First-principles data

AgOF (P-1), (11-1) surface / r2SCAN / surface energy 0.2 J/m2
ScNi2Ge (P63/mmc, hexagonal), (10-16) slab, no spin / r2SCAN / surface energy 1.8 J/m2